Calculated properties

Compound	Symmetry	Functional	Formation energy [eV atom⁻¹]
LiBaInBr4	P21/m, monoclinic	r2SCAN+rVV10	-1.7